Relaxed structures from a DFT study of these cases:
- an N vacancy with added 2 F near the interface of HfO2 on GaN(0001)
- an N vacancy near the interface of HfO2 on GaN(0001)

They can include metastable forms and reference structures, such as a clean host or a free molecule. Learned potentials proposed many of the starting structures, and made any amorphous part.

A periodic cell (F2Ga75H4Hf36N74O73, charge -1), relaxed in r2SCAN:
264
Lattice="11.4785 0 0 -0.4415 11.47 0 0.3635 -0.1144 23.3649" pbc="T T T"
N 6.706 0.381 0.088
N 8.931 2.557 0.051
N 5.78 3.302 0.069
N 2.565 3.934 0.096
N 10.967 4.695 0.14
N 4.899 6.327 0.08
N 1.825 6.993 0.111
N 10.239 7.849 0.096
N 0.99 10.214 0.111
N 0.549 1.531 0.171
N 6.988 8.603 0.212
N 4.16 9.306 0.213
N 8.002 5.601 0.26
N 9.316 10.884 0.333
N 3.659 0.923 0.361
Ga 4.374 4.514 0.696
Ga 0.548 8.395 0.7
Ga 8.801 9.041 0.731
Ga 8.469 0.801 0.778
Ga 10.719 2.865 0.787
Ga 7.541 3.746 0.766
Ga 1.258 5.227 0.774
Ga 9.826 6.084 0.816
Ga 2.785 10.543 0.77
Ga 5.38 1.567 0.886
Ga 2.233 2.154 0.863
Ga 6.617 6.824 0.931
Ga 3.555 7.554 0.862
Ga 5.829 10.043 0.851
Ga -0.349 11.331 0.988
N 8.452 0.713 2.747
N 7.563 3.77 2.739
N 4.441 4.527 2.694
N 1.347 5.268 2.736
N 0.502 8.344 2.698
N 8.867 9.088 2.729
N 5.363 1.49 2.812
N 2.256 2.199 2.802
N 10.661 2.947 2.757
N 9.759 6.064 2.765
N 6.647 6.811 2.838
N 3.566 7.568 2.793
N 5.809 9.927 2.805
N 2.715 10.611 2.762
N -0.386 11.358 2.884
Ga 6.698 0.223 3.435
Ga 3.591 0.923 3.407
Ga 0.492 1.696 3.444
Ga 8.887 2.487 3.395
Ga 5.785 3.289 3.388
Ga 2.691 4.001 3.367
Ga 11.064 4.75 3.375
Ga 8.003 5.545 3.418
Ga 4.871 6.286 3.422
Ga 1.786 7.055 3.386
Ga 10.216 7.851 3.386
Ga 7.116 8.617 3.417
Ga 4.04 9.36 3.412
Ga 0.969 10.082 3.437
Ga 9.295 10.866 3.413
N 5.789 3.261 5.342
N 2.705 3.994 5.315
N 11.053 4.758 5.325
N 1.795 7.051 5.341
N 6.683 0.186 5.375
N 3.587 0.925 5.356
N 0.484 1.7 5.381
N 8.873 2.474 5.353
N 7.987 5.549 5.367
N 4.886 6.309 5.369
N 10.209 7.841 5.354
N 7.114 8.599 5.374
N 4.023 9.341 5.371
N 0.939 10.091 5.393
N 9.309 10.877 5.366
Ga 1.354 5.251 5.94
Ga 8.445 0.688 6.012
Ga 5.353 1.464 5.97
Ga 2.262 2.212 5.966
Ga 10.639 2.982 6
Ga 7.559 3.759 5.989
Ga 4.455 4.526 5.981
Ga 9.761 6.058 5.991
Ga 6.654 6.821 6.013
Ga 3.543 7.565 6.029
Ga 8.879 9.1 6.027
Ga 5.783 9.867 6.008
Ga 2.703 10.614 6.016
Ga 11.083 11.377 6.001
Ga 0.493 8.306 6.055
N 1.337 5.182 7.846
N 5.362 1.455 7.91
N 2.267 2.195 7.906
N 7.566 3.76 7.939
N 4.469 4.536 7.924
N 9.751 6.067 7.945
N 8.443 0.674 7.962
N 10.635 2.965 7.955
N 6.646 6.833 7.978
N 3.519 7.56 7.993
N 0.496 8.287 8.02
N 8.875 9.114 7.984
N 5.768 9.867 7.957
N 2.693 10.613 7.969
N 11.083 11.386 7.954
Ga 3.598 0.943 8.543
Ga 5.784 3.243 8.529
Ga 2.704 3.981 8.516
Ga 6.668 0.176 8.582
Ga 0.513 1.7 8.573
Ga 8.87 2.459 8.571
Ga 11.059 4.772 8.569
Ga 7.992 5.559 8.583
Ga 4.864 6.322 8.609
Ga 7.103 8.626 8.628
Ga 4.01 9.339 8.62
Ga 0.918 10.099 8.598
Ga 9.336 10.889 8.644
Ga 1.768 6.896 8.74
Ga 10.19 7.835 8.653
N 6.697 0.214 10.528
N 3.625 0.98 10.466
N 0.548 1.768 10.545
N 8.88 2.468 10.539
N 5.796 3.255 10.452
N 2.759 3.996 10.453
N 11.053 4.803 10.528
N 7.987 5.571 10.531
N 0.886 10.224 10.538
N 4.87 6.352 10.593
N 10.111 7.889 10.608
N 7.073 8.673 10.582
N 4.052 9.443 10.583
N 9.355 10.933 10.617
Ga 1.461 5.413 10.873
Ga 10.664 3.033 11.043
Ga 7.538 3.77 11.04
Ga 5.376 1.494 11.146
Ga 2.353 2.263 11.114
Ga 4.488 4.514 11.138
Ga 6.702 6.869 11.143
Ga 2.677 10.704 11.12
Ga 8.43 0.686 11.173
Ga 11.547 0.04 11.274
Ga 9.747 6.084 11.349
Ga 8.799 9.166 11.34
Ga 5.786 9.983 11.295
Ga 3.834 7.745 11.401
F 1.937 7.811 11.383
Ga 0.19 8.654 11.357
F 0.142 6.532 12.302
O 2.291 5.389 12.838
O 10.616 2.858 12.914
O 7.533 3.644 12.905
O 4.896 4.256 12.95
H 8.825 9.241 12.893
O 2.519 11.054 12.899
O 5.391 1.299 12.951
O 2.527 2.41 13.005
O 6.409 6.929 12.974
O 0.337 0.173 13.14
O 8.335 0.647 13.103
O 9.091 6.157 13.105
O 3.5 7.983 13.232
O 0.507 8.838 13.171
O 5.71 9.964 13.156
Hf 1.485 7.085 13.801
Hf 8.854 2.504 13.91
Hf 0.725 2.008 13.978
Hf 6.541 5.121 14.065
Hf 3.945 0.89 14.164
Hf 3.39 4.468 14.29
Hf 5.234 8.045 14.279
Hf 1.267 10.272 14.418
O 4.771 6.054 14.645
Hf 6.913 11.136 14.636
O 11.43 6.057 14.756
Hf 9.427 6.228 15.028
O 6.888 9.074 15.007
O 8.913 4.155 15.058
O 1.898 0.895 15.181
O 1.515 3.502 15.172
O 3.131 10.538 15.217
O 10.489 1.916 15.381
O 2.412 5.996 15.387
O 5.613 0.458 15.543
O 7.795 1.762 15.543
O 4.021 2.586 15.451
O 1.481 8.322 15.495
O 7.425 6.401 15.582
O 6.096 4.143 15.769
O -0.132 10.23 15.85
O 8.584 10.799 15.889
O 9.708 7.996 16.243
O 4.341 8.456 16.168
Hf 0.713 5.005 16.336
Hf 10.735 0.251 16.693
Hf 6.021 2.29 16.684
Hf 7.884 8.928 16.695
Hf 9.358 3.186 16.914
O 9.947 5.286 16.873
Hf 4.247 10.486 16.882
Hf 2.553 2.276 17.011
Hf 2.978 7.22 16.957
Hf 0.007 8.642 17.184
O 6.28 10.239 17.162
O 4.672 5.92 17.294
O 2.44 4.404 17.357
Hf 6.697 5.519 17.414
O 0.688 6.637 17.548
O 0.868 1.273 17.555
O 7.541 3.494 17.618
O 11.396 3.671 17.632
O 3.555 0.581 17.715
O 6.935 7.566 17.915
O 2.044 8.959 17.873
O 9.822 1.49 18.067
O 4.456 2.906 18.08
O 10.639 10.253 18.22
O 6.095 0.959 18.341
O 8.212 9.647 18.703
Hf 3.835 4.814 18.776
O 8.423 5.832 18.839
Hf 10.405 5.654 18.867
O 4.441 9.887 18.863
O 3.07 6.787 19.036
O 10.362 7.689 19.15
Hf 11.555 2.31 19.193
Hf 6.388 10.636 19.198
O 2.201 2.74 19.318
O 5.871 4.933 19.253
Hf 4.324 1.244 19.607
O 10.075 3.748 19.647
Hf 7.951 7.639 19.711
Hf 2.865 8.977 19.707
Hf 9.647 10.548 19.975
O 11.422 0.617 20.321
O 2.336 10.743 20.375
O 8.354 0.245 20.46
O 6.447 8.971 20.455
O 5.544 2.586 20.675
O 1.359 5.146 20.66
O 5.701 0.14 20.754
O 1.327 7.939 20.822
O 3.896 4.765 20.947
O 9.031 8.81 21.038
O 10.081 5.923 21.089
O 3.998 7.939 21.115
Hf 6.149 4.489 21.151
O 6.923 6.507 21.173
O 0.231 2.899 21.291
O 7.923 3.489 21.28
Hf 10.822 7.878 21.303
O 11.156 9.914 21.264
O 2.959 1.514 21.351
Hf 2.177 3.382 21.396
Hf 2.601 6.481 21.384
Hf 7.072 1.413 21.535
Hf 1.44 -0.02 21.636
Hf 9.993 3.949 21.668
Hf 5.785 8.038 22.044
H 8.264 5.73 22.635
H 4 0.903 22.706
H 9.791 10.756 22.688

A periodic cell (F2Ga75H4Hf36N74O73, charge -1), relaxed in r2SCAN:
264
Lattice="11.4785 0 0 -0.4415 11.47 0 0.3635 -0.1144 23.3649" pbc="T T T"
N 6.713 0.403 0.083
N 8.945 2.584 0.073
N 5.779 3.346 0.078
N 2.566 3.955 0.105
N 10.979 4.71 0.141
N 4.896 6.354 0.103
N 1.831 7.01 0.114
N 10.243 7.862 0.096
N 0.992 10.238 0.105
N 0.562 1.567 0.173
N 6.99 8.62 0.203
N 4.163 9.329 0.21
N 8.006 5.619 0.26
N 9.319 10.912 0.314
N 3.669 0.958 0.363
Ga 4.371 4.544 0.706
Ga 0.554 8.413 0.687
Ga 8.804 9.066 0.706
Ga 8.475 0.829 0.779
Ga 10.73 2.893 0.803
Ga 7.545 3.769 0.774
Ga 1.263 5.248 0.78
Ga 9.831 6.093 0.807
Ga 5.834 10.063 0.837
Ga 2.796 10.577 0.752
Ga 5.39 1.603 0.876
Ga 2.241 2.179 0.879
Ga 6.626 6.842 0.932
Ga 3.554 7.583 0.863
Ga -0.35 11.367 0.974
N 8.459 0.746 2.747
N 7.571 3.798 2.747
N 4.442 4.552 2.705
N 1.353 5.299 2.747
N 0.506 8.377 2.693
N 8.866 9.125 2.706
N 2.727 10.652 2.743
N 5.373 1.521 2.807
N 2.262 2.234 2.816
N 10.67 2.984 2.774
N 9.767 6.082 2.759
N 6.661 6.838 2.838
N 3.573 7.6 2.799
N 5.818 9.96 2.792
N -0.39 11.403 2.867
Ga 10.204 7.878 3.349
Ga 6.705 0.253 3.431
Ga 3.602 0.959 3.405
Ga 8.896 2.517 3.405
Ga 5.794 3.316 3.393
Ga 2.695 4.035 3.382
Ga 11.074 4.784 3.389
Ga 8.015 5.57 3.422
Ga 4.884 6.311 3.411
Ga 1.791 7.087 3.379
Ga 7.12 8.649 3.406
Ga 4.049 9.401 3.387
Ga 0.976 10.136 3.394
Ga 9.298 10.896 3.405
Ga 0.498 1.733 3.454
N 5.801 3.29 5.347
N 2.708 4.035 5.338
N 11.075 4.8 5.349
N 10.177 7.87 5.309
N 4.034 9.39 5.345
N 0.945 10.172 5.338
N 6.693 0.217 5.373
N 3.595 0.967 5.358
N 0.493 1.751 5.392
N 8.891 2.508 5.366
N 8.008 5.574 5.372
N 4.908 6.328 5.357
N 1.798 7.098 5.353
N 7.111 8.632 5.363
N 9.313 10.912 5.358
Ga 0.445 8.404 5.922
Ga 8.451 0.722 6.018
Ga 5.363 1.492 5.975
Ga 2.272 2.248 5.988
Ga 10.65 3.027 6.028
Ga 7.57 3.788 6
Ga 4.469 4.549 5.991
Ga 1.367 5.285 5.958
Ga 9.776 6.094 6.006
Ga 6.675 6.848 6.008
Ga 3.592 7.611 5.961
Ga 8.871 9.137 6.017
Ga 5.788 9.901 6.008
Ga 2.709 10.652 5.999
Ga 11.081 11.43 5.993
N 0.413 8.426 7.846
N 11.516 -0.021 7.944
N 5.37 1.469 7.912
N 2.278 2.253 7.932
N 7.583 3.783 7.948
N 4.486 4.543 7.928
N 1.383 5.295 7.923
N 3.573 7.591 7.937
N 2.694 10.64 7.948
N 8.447 0.709 7.969
N 10.667 3.035 7.988
N 9.785 6.096 7.966
N 6.67 6.85 7.962
N 8.86 9.151 7.971
N 5.761 9.882 7.957
Ga 1.756 7.132 8.266
Ga 5.805 3.248 8.543
Ga 6.672 0.186 8.592
Ga 3.606 0.965 8.55
Ga 0.524 1.743 8.597
Ga 8.896 2.49 8.588
Ga 2.732 4.033 8.579
Ga 8.015 5.58 8.597
Ga 4.906 6.316 8.618
Ga 10.17 7.882 8.65
Ga 7.098 8.642 8.632
Ga 4.006 9.361 8.64
Ga 0.906 10.167 8.566
Ga 9.336 10.918 8.646
Ga 11.107 4.834 8.658
F 1.074 7.325 10.036
N 6.679 0.144 10.535
N 3.639 0.928 10.47
N 5.841 3.197 10.465
N 2.813 3.979 10.511
N 8.03 5.558 10.54
N 0.879 10.19 10.507
N 0.57 1.754 10.565
N 8.919 2.464 10.555
N 11.189 4.838 10.61
N 4.964 6.279 10.559
N 10.044 7.909 10.614
N 7.055 8.66 10.577
N 3.944 9.266 10.59
N 9.356 10.932 10.612
Ga 7.572 3.761 11.045
Ga 2.383 2.22 11.135
Ga 10.71 3.052 11.072
Ga 6.704 6.857 11.143
Ga 2.674 10.628 11.114
Ga 8.418 0.664 11.169
Ga 5.39 1.442 11.16
Ga 4.576 4.477 11.154
Ga 11.553 0.013 11.279
Ga 1.665 5.371 11.262
Ga 3.455 7.389 11.271
Ga 0.205 8.581 11.276
Ga 8.766 9.177 11.348
Ga 5.689 9.875 11.272
Ga 9.773 6.087 11.352
F 0.218 6.582 12.329
O 10.634 2.834 12.938
O 7.543 3.642 12.908
H 8.78 9.275 12.902
O 2.533 11.017 12.886
O 5.407 1.276 12.97
O 2.543 2.301 13.023
O 4.889 4.253 12.992
O 6.423 6.907 12.985
O 0.722 8.793 13.037
O 0.34 0.129 13.146
O 8.328 0.626 13.093
O 2.172 5.129 13.127
O 9.141 6.155 13.117
O 5.65 9.932 13.132
O 3.412 7.881 13.205
Hf 8.854 2.474 13.908
Hf 1.548 7.03 13.866
Hf 0.75 1.976 13.995
Hf 6.573 5.123 14.079
Hf 3.94 0.838 14.153
Hf 5.167 8.04 14.203
Hf 1.267 10.229 14.395
Hf 3.503 4.412 14.467
Hf 6.897 11.098 14.613
O 4.8 6.064 14.677
O 11.448 5.997 14.794
Hf 9.456 6.185 15.044
O 6.839 9.036 14.984
O 8.887 4.124 15.062
O 1.89 0.824 15.188
O 3.123 10.48 15.202
O 1.543 3.396 15.275
O 10.47 1.879 15.387
O 5.608 0.4 15.545
O 7.774 1.725 15.527
O 4.031 2.511 15.494
O 2.445 5.963 15.484
O 1.441 8.283 15.507
O 7.455 6.366 15.617
O 6.034 4.114 15.757
O 11.316 10.177 15.814
O 8.556 10.744 15.874
O 9.7 7.952 16.249
O 4.325 8.419 16.158
Hf 0.733 4.956 16.368
Hf 10.714 0.198 16.675
Hf 6.012 2.24 16.683
Hf 7.841 8.855 16.664
Hf 9.356 3.144 16.913
O 9.951 5.229 16.885
Hf 4.238 10.438 16.874
Hf 2.523 2.218 17.041
Hf 3.004 7.195 17.009
Hf -0.003 8.602 17.175
O 6.269 10.179 17.161
O 4.669 5.881 17.322
O 2.456 4.349 17.396
Hf 6.696 5.482 17.423
O 0.845 1.208 17.566
O 7.526 3.459 17.594
O 11.399 3.615 17.638
O 0.664 6.587 17.592
O 3.547 0.521 17.723
O 6.909 7.524 17.931
O 2.033 8.916 17.891
O 9.802 1.443 18.059
O 4.446 2.848 18.115
O 10.648 10.216 18.208
O 6.094 0.911 18.337
O 8.216 9.593 18.682
Hf 3.849 4.761 18.802
O 8.418 5.798 18.833
Hf 10.405 5.625 18.867
O 4.436 9.834 18.859
O 3.085 6.748 19.081
Hf 11.531 2.265 19.197
O 10.335 7.661 19.161
Hf 6.391 10.582 19.18
O 2.161 2.679 19.333
O 5.884 4.874 19.262
Hf 4.318 1.186 19.612
O 10.062 3.72 19.644
Hf 7.958 7.604 19.708
Hf 2.855 8.96 19.724
Hf 9.65 10.496 19.959
O 11.393 0.585 20.34
O 8.357 0.194 20.44
O 6.453 8.933 20.446
O 2.342 10.746 20.36
O 5.704 0.083 20.747
O 5.547 2.532 20.691
O 1.366 5.115 20.674
O 1.329 7.902 20.826
O 3.905 4.723 20.963
O 9.03 8.787 21.047
O 10.077 5.897 21.092
O 3.993 7.94 21.138
Hf 6.159 4.436 21.163
O 6.916 6.473 21.181
O 11.179 9.876 21.24
O 11.688 2.872 21.294
O 7.929 3.434 21.278
Hf 10.824 7.85 21.302
O 2.964 1.495 21.364
Hf 2.154 3.352 21.415
Hf 2.619 6.45 21.383
Hf 7.079 1.356 21.506
Hf 1.438 -0.036 21.625
Hf 9.987 3.926 21.668
Hf 5.79 8.02 22.042
H 8.263 5.741 22.633
H 3.991 0.951 22.709
H 9.781 10.803 22.667

A periodic cell (F2Ga75H4Hf36N74O73, charge -1), relaxed in r2SCAN:
264
Lattice="11.4785 0 0 -0.4415 11.47 0 0.3635 -0.1144 23.3649" pbc="T T T"
N 6.715 0.424 0.078
N 8.945 2.607 0.085
N 5.77 3.393 0.084
N 2.563 3.98 0.114
N 10.973 4.725 0.143
N 4.885 6.384 0.111
N 1.83 7.031 0.123
N 10.245 7.873 0.091
N 0.995 10.257 0.101
N 0.572 1.601 0.175
N 6.989 8.637 0.198
N 4.16 9.351 0.198
N 8 5.642 0.271
N 9.323 10.934 0.305
N 3.666 0.988 0.358
Ga 4.362 4.579 0.728
Ga 0.551 8.433 0.691
Ga 8.808 9.082 0.699
Ga 8.478 0.851 0.783
Ga 10.73 2.917 0.82
Ga 7.54 3.794 0.785
Ga 1.255 5.269 0.791
Ga 9.828 6.108 0.818
Ga 5.83 10.079 0.835
Ga 2.799 10.602 0.755
Ga 5.39 1.637 0.864
Ga 2.244 2.209 0.899
Ga 6.619 6.864 0.944
Ga 3.549 7.614 0.875
Ga -0.344 11.396 0.965
N 8.456 0.77 2.745
N 4.43 4.586 2.726
N 0.502 8.402 2.69
N 8.864 9.145 2.7
N 2.726 10.679 2.745
N 5.371 1.552 2.798
N 2.262 2.269 2.831
N 10.667 3.012 2.787
N 7.562 3.822 2.755
N 1.347 5.327 2.752
N 9.764 6.103 2.769
N 6.649 6.862 2.847
N 3.567 7.628 2.804
N 5.812 9.983 2.79
N -0.389 11.427 2.86
Ga 6.699 0.279 3.425
Ga 3.601 0.989 3.408
Ga 8.891 2.543 3.408
Ga 5.782 3.346 3.401
Ga 2.681 4.074 3.414
Ga 11.078 4.813 3.414
Ga 8.007 5.597 3.43
Ga 4.871 6.346 3.441
Ga 1.786 7.113 3.391
Ga 10.205 7.902 3.357
Ga 7.117 8.673 3.406
Ga 4.044 9.422 3.404
Ga 0.973 10.155 3.399
Ga 9.297 10.917 3.396
Ga 0.496 1.757 3.457
N 1.791 7.128 5.345
N 10.18 7.891 5.313
N 0.943 10.187 5.34
N 9.308 10.933 5.347
N 6.685 0.244 5.367
N 3.59 1.005 5.358
N 0.489 1.775 5.391
N 8.883 2.535 5.369
N 5.785 3.324 5.356
N 2.685 4.086 5.373
N 11.084 4.83 5.374
N 7.993 5.6 5.378
N 4.885 6.366 5.388
N 7.109 8.655 5.361
N 4.028 9.406 5.36
Ga 11.519 -0.021 5.977
Ga 8.449 0.741 6.007
Ga 5.36 1.522 5.973
Ga 2.262 2.289 5.993
Ga 10.648 3.052 6.026
Ga 7.558 3.813 6
Ga 4.452 4.584 6.013
Ga 1.363 5.366 6.044
Ga 9.766 6.115 6.003
Ga 6.659 6.878 6.016
Ga 3.542 7.635 6.031
Ga 0.459 8.407 5.961
Ga 8.872 9.156 6.011
Ga 5.787 9.923 6.005
Ga 2.708 10.683 5.986
N 11.506 0.011 7.921
N 5.375 1.504 7.911
N 2.27 2.295 7.94
N 0.393 8.459 7.862
N 2.707 10.682 7.931
N 8.447 0.722 7.957
N 10.654 3.048 7.987
N 7.565 3.801 7.951
N 4.461 4.58 7.961
N 1.367 5.39 8.008
N 9.764 6.102 7.959
N 6.656 6.875 7.977
N 3.52 7.628 7.993
N 8.851 9.167 7.963
N 5.776 9.912 7.956
Ga 3.608 1.004 8.528
Ga 5.785 3.284 8.55
Ga 0.909 10.206 8.52
Ga 6.675 0.216 8.584
Ga 0.518 1.758 8.587
Ga 8.879 2.502 8.568
Ga 2.689 4.09 8.594
Ga 11.094 4.846 8.634
Ga 8.001 5.596 8.589
Ga 4.871 6.37 8.609
Ga 10.164 7.892 8.62
Ga 7.105 8.665 8.641
Ga 4.016 9.396 8.6
Ga 9.34 10.928 8.628
Ga 1.679 7.253 8.756
N 3.668 0.963 10.447
N 0.927 10.23 10.446
N 6.701 0.196 10.532
N 8.87 2.443 10.539
N 5.805 3.249 10.477
N 2.761 3.989 10.541
N 8.028 5.557 10.537
N 0.565 1.731 10.56
N 11.083 4.747 10.604
N 4.952 6.328 10.576
N 10.165 7.868 10.575
N 7.121 8.672 10.6
N 4.051 9.406 10.572
N 9.376 10.923 10.596
Ga 0.564 8.366 10.9
Ga 7.554 3.766 11.046
Ga 2.385 2.184 11.122
Ga 10.641 2.949 11.055
Ga 6.753 6.865 11.149
Ga 2.686 10.684 11.069
Ga 8.441 0.646 11.169
Ga 5.399 1.482 11.171
Ga 4.524 4.516 11.178
Ga 11.581 -0.053 11.256
Ga 8.909 9.143 11.338
Ga 5.807 9.955 11.298
Ga 1.355 4.944 11.413
Ga 9.765 6.103 11.358
F 2.306 6.648 11.413
Ga 3.877 7.697 11.355
F 0.138 6.39 12.373
O 0.872 8.694 12.832
O 10.631 2.784 12.928
O 7.535 3.603 12.908
H 8.888 9.227 12.892
O 2.559 10.995 12.855
O 5.391 1.271 12.975
O 2.532 2.251 13.01
O 4.861 4.25 13
O 6.413 6.869 12.982
O 0.352 0.069 13.126
O 8.336 0.59 13.098
O 9.091 6.122 13.118
O 2.092 4.986 13.161
O 3.518 7.879 13.182
O 5.701 9.929 13.156
Hf 1.537 6.975 13.786
Hf 8.854 2.438 13.91
Hf 0.759 1.915 13.994
Hf 6.581 5.083 14.086
Hf 3.933 0.79 14.161
Hf 5.223 7.993 14.273
Hf 1.261 10.138 14.274
Hf 3.506 4.365 14.501
Hf 6.907 11.071 14.635
O 4.815 6.029 14.705
O 11.443 5.984 14.79
Hf 9.45 6.159 15.038
O 6.893 8.998 14.988
O 8.892 4.09 15.061
O 1.9 0.776 15.173
O 3.104 10.411 15.169
O 1.538 3.34 15.292
O 10.472 1.847 15.38
O 2.448 5.946 15.43
O 1.393 8.251 15.395
O 7.765 1.683 15.522
O 4.03 2.479 15.494
O 5.59 0.356 15.554
O 7.45 6.323 15.616
O 6.031 4.068 15.756
O -0.144 10.159 15.75
O 8.577 10.727 15.899
O 9.714 7.926 16.233
O 4.33 8.356 16.167
Hf 0.736 4.933 16.344
Hf 10.758 0.17 16.664
Hf 6.017 2.197 16.688
Hf 7.877 8.843 16.682
Hf 9.37 3.112 16.913
O 9.957 5.213 16.879
Hf 4.2 10.371 16.859
Hf 2.532 2.201 17.044
Hf 3.021 7.092 17.02
Hf 0.037 8.583 17.095
O 6.254 10.143 17.143
O 2.5 4.364 17.34
O 4.689 5.843 17.345
Hf 6.706 5.446 17.439
O 0.713 6.581 17.547
O 0.868 1.19 17.579
O 7.537 3.428 17.587
O 11.408 3.602 17.629
O 3.562 0.491 17.72
O 2.096 8.883 17.823
O 6.939 7.495 17.931
O 9.823 1.418 18.047
O 4.44 2.801 18.123
O 10.683 10.173 18.171
O 6.139 0.903 18.355
O 8.233 9.576 18.673
Hf 3.853 4.695 18.828
O 8.413 5.758 18.839
Hf 10.394 5.603 18.86
O 4.443 9.826 18.861
O 3.08 6.694 19.09
Hf 11.537 2.262 19.202
O 10.346 7.623 19.157
Hf 6.406 10.549 19.16
O 2.127 2.779 19.328
O 5.882 4.822 19.273
Hf 4.353 1.114 19.622
O 10.063 3.705 19.641
Hf 7.967 7.57 19.725
Hf 2.858 8.916 19.698
Hf 9.682 10.468 19.934
O 11.424 0.56 20.317
O 8.388 0.161 20.431
O 6.47 8.904 20.434
O 2.37 10.711 20.351
O 5.734 0.034 20.746
O 5.552 2.486 20.712
O 1.34 5.124 20.768
O 1.35 7.886 20.817
O 3.9 4.694 20.973
O 9.051 8.77 21.033
O 10.046 5.888 21.09
O 4.004 7.933 21.119
Hf 6.161 4.396 21.187
O 6.907 6.448 21.187
O 11.204 9.85 21.218
O 2.954 1.484 21.312
O 11.666 2.848 21.295
O 7.934 3.403 21.276
Hf 10.842 7.823 21.296
Hf 2.13 3.342 21.443
Hf 2.64 6.436 21.413
Hf 7.111 1.319 21.489
Hf 1.461 -0.065 21.608
Hf 9.986 3.92 21.675
Hf 5.789 8.019 22.045
H 8.261 5.761 22.644
H 3.98 0.984 22.705
H 9.772 10.834 22.656
